Simulation summary

compound	space group	theory	formation energy per atom [eV atom⁻¹]
rhombohedral Rh₃Ga₄Ge₃ (rhodium gallium germanide)	#166	DFT-PBEsol	-0.50